DFT results

According to r2SCAN meta-GGA, the (110) surface of PdAuIn2 [Fm-3m] (4.7 Å film) has a vacuum work function of 4.44 eV. At the DFT (PBEsol) level, CuAuPtTi (100) [I-4m2] (9.7 Å film) shows a vacuum work function of 5.01 eV. According to r2SCAN meta-GGA, Zn3Pd2Ti (110) [P4mm] (6.7 Å film) has a vacuum work function of 4.51 eV. At the MGGAC level, Al8Au (001) [I4/mmm] (8.0 Å film) shows a vacuum work function of 4.59 eV. At the DFT-LDA level, a (110)-oriented slab of BiAuPd2 (about 9 Å thick, with Cu for the outermost Au) shows a vacuum work function of 4.67 eV. According to r²SCAN+SOC, Pt5Ti3 (110) [P4/mmm] (11.7 Å film) has a vacuum work function of 4.62 eV. At the r2SCAN meta-GGA level, a (10-10)-oriented slab of InLaSr (about 10 Å thick) shows a vacuum work function of 3.17 eV. At the r2SCAN meta-GGA level, PtNb8 (100) [I4/mmm] (9.7 Å film) shows a vacuum work function of 3.61 eV.